Q: What does r2SCAN on HSE06 geometries give for vanadium on the silicon site in zinc blende SiC (3C, charge state -1, total spin 1, close to Td)?
A: The integrated spin density summed over all C sites is 0.03 electrons, the integrated spin density summed over all Si sites is 0.21 electrons and the integrated spin density summed over all V sites is 1.76 electrons.